First-principles data

Q: What does r2SCAN-D4//ωB97X-D3(BJ) give for the reactant complex of the gas-phase abstraction IrH(CO)4 + NH2 → Ir(CO)4 + NH3 (doublet) (remark: not checked against measurements; strong spin-orbit coupling is left out)?
A: The enthalpy at 298 K relative to the separated reactants is -9.0 kJ/mol.

Q: What does r2SCAN-D4//ωB97X-D3(BJ) give for an intermediate of the gas-phase ligand exchange SnCl2 + Ga(CH3)3 → Sn(CH3)Cl + Ga(CH3)2Cl (singlet, with both the old and the new bonds) (remark: not checked against measurements)?
A: The enthalpy at 298 K relative to the separated reactants is -58.1 kJ/mol.

Q: What does PW6B95-D3(BJ)//ωB97X-D3(BJ) give for the reactant complex of the gas-phase protolysis WO(CH3O)2F2 + CH3OH → WO(CH3O)3F + HF (singlet) (remark: not checked against measurements)?
A: The enthalpy at 298 K relative to the separated reactants is -64.3 kJ/mol.

Task: estimate the PBE0-D3(BJ)//ωB97X-D3(BJ) result for the product-side complex on the gas-phase ligand-exchange pathway from GaF3 + Ga(CH3)3 to Ga(CH3)F2 + Ga(CH3)2F (in the singlet electronic state) (remark: not checked against measurements).
Answer: enthalpy at 298 K relative to the separated reactants -239.4 kJ/mol